Computed values

When a neutral Te vacancy (next to 3 Ga) in a sheet of InGaTe2 (36-atom cell, from the pure elements) is calculated with PBE+D4 (remark: doubtful: it includes the strain energy of another functional's geometry), the formation enthalpy is 2.66 eV. When the neutral point defect V_Si (site 3 of 8) in GeSi8C3 (P3m1) (36-atom cell, chemical potentials of the pure elements) is calculated with DFT-PBEsol (remark: doubtful), the formation enthalpy is -0.39 eV. We ran DFT-PBEsol on the neutral point defect Ti_Ta in TiTaSi4 (F222) (36-atom cell, chemical potentials of the pure elements) and found that its formation enthalpy is -0.37 eV. We ran DFT-PBE on the neutral point defect C_i in Nb6CN2 (P-3m1) (36-atom cell, chemical potentials of the pure elements) (remark: doubtful: it includes the strain energy of another functional's geometry) and found that its formation enthalpy is -0.25 eV. When the neutral point defect Al_i in Al2GaP3 (P3m1) (24-atom cell, chemical potentials of the pure elements) is calculated with MACE-MPA-0 (machine-learned potential), the formation enthalpy is 2.56 eV. We ran DFT (LDA) on the neutral point defect V_Si (site 2 of 6) in SnGeSi10 (Cm) (36-atom cell, chemical potentials of the pure elements) (remark: doubtful: it includes the strain energy of another functional's geometry) and found that its formation enthalpy is 2.35 eV. We ran PET-OMat-S+D3(BJ) (machine-learned potential) on the neutral point defect In_Sb in ordered In0.75Al0.25P0.75Sb0.25 (Amm2) (32-atom cell, chemical potentials of the pure elements) and found that its formation enthalpy is 1.92 eV. When the neutral point defect V_N (site 3 of 4) in ordered Ta0.375Nb0.625N (Pm) (32-atom cell, chemical potentials of the pure elements) is calculated with DFT-r2SCAN (remark: doubtful: it includes the strain energy of another functional's geometry), the formation enthalpy is 3.08 eV. When a neutral Hg-on-Mg antisite (8-fold site) in Mg5Hg3 (P63/mcm) (32-atom cell, Hg-rich) is calculated with DFT-r2SCAN, the formation enthalpy is 0.14 eV. When the neutral point defect V_In (site 4 of 4) in ordered InP0.25As0.75 (Cmm2) (32-atom cell, chemical potentials of the pure elements) is calculated with DFT-PBE (remark: doubtful), the formation enthalpy is 3.51 eV. When the neutral point defect V_O (4-fold site) in CsAlMo2O8 (P-3m1) (36-atom cell, chemical potentials of the pure elements) is calculated with DFT-PBEsol, the formation enthalpy is 4.84 eV. When a neutral N vacancy (next to 3 Hf and 3 Ti) in HfTi2N3 (P-3m1) (24-atom cell, from the pure elements) is calculated with PET-MAD-S 1.6 (machine-learned potential), the formation enthalpy is 3.09 eV. When the neutral point defect V_N (site 1 of 6) in HfZrMoN3 (P3m1) (48-atom cell, chemical potentials of the pure elements) is calculated with optB88-vdW (remark: doubtful: it includes the strain energy of another functional's geometry), the formation enthalpy is 3.95 eV. When a neutral O vacancy (next to 2 Si and 1 Ti) in TiGeSi2O8 (Immm) (36-atom cell, from the pure elements) is calculated with DFT-r2SCAN, the formation enthalpy is 6.16 eV. We ran PW91 on the neutral point defect V_Pb (site 2 of 3) in Pb3Sn2S4Se (Cm) (30-atom cell, chemical potentials of the pure elements) and found that its formation enthalpy is 1.61 eV. When a neutral Te-on-Bi antisite in a sheet of BiSbTe3 (20-atom cell, from the pure elements) is calculated with PBE+D3(BJ) (remark: doubtful: it includes the strain energy of another functional's geometry), the formation enthalpy is 1.21 eV. We ran DFT-PBEsol on the neutral point defect V_Ga (6-fold site) in Ru3Ga4 (P-1) (35-atom host supercell, Ga-rich regime) and found that its formation enthalpy is 2.14 eV. We ran PET-OMAD-S (machine-learned potential) on a neutral Pb vacancy (next to 2 Se and 4 Te) in Pb2SeTe (P4mm) (32-atom cell, from the pure elements) and found that its formation enthalpy is 1.56 eV. When a neutral N vacancy (next to 4 Hf and 2 Zr) in Hf3ZrN4 (Pm-3m) (32-atom cell, from the pure elements) is calculated with DFT-r2SCAN, the formation enthalpy is 3.47 eV. When the neutral point defect V_S (site 2 of 3) in ordered Hf0.5Zr0.5S1.5Se0.5 (P3m1) (24-atom cell, chemical potentials of the pure elements) is calculated with DFT-PBE (remark: doubtful: it includes the strain energy of another functional's geometry), the formation enthalpy is 4.15 eV. When the neutral point defect V_W in CsW3O9 (P6/mmm) (26-atom cell, chemical potentials of the pure elements) is calculated with DFT-PBEsol, the formation enthalpy is 15.91 eV. We ran SevenNet-0 (machine-learned potential) on a neutral Al-on-Mg antisite in Mg2GaAl3O8 (R-3m) (28-atom cell, from the pure elements) and found that its formation enthalpy is 1.39 eV. We ran DFT-PBEsol on the neutral point defect V_B (next to 5 B and 1 P) in B6P (R-3m) (28-atom host supercell, P-rich regime) and found that its formation enthalpy is 4.62 eV. When a neutral Hf vacancy in TiHfCN (R3m) (28-atom cell, from the pure elements) is calculated with DFT-PBE, the formation enthalpy is 5.15 eV.